DFT results

With DFT-PBE, we obtain for a Si_{C} center in Y2CH2 [P-3m1, #164] (site fraction 1/6) an electronic density of states near the Fermi level (within about 0.4 eV) of 0.247 states/eV per atom. With r2SCAN+rVV10, we obtain for a neutral Zn vacancy in ZnZr2 [I4/mmm] (27-atom cell) an electronic density of states near the Fermi level (within about 0.4 eV) of 0.883 states/eV per atom. With PBE+D3(BJ), we obtain for a Bi_{Ta} center in TaWSSe3 [P3m1, #156] (site fraction 1/4) an electronic density of states near the Fermi level (within about 0.4 eV) of 0.240 states/eV per atom. With rSCAN, we obtain for Si2CGe [R3m] an electronic density of states near the Fermi level (within about 0.4 eV) of 0.079 states/eV per atom.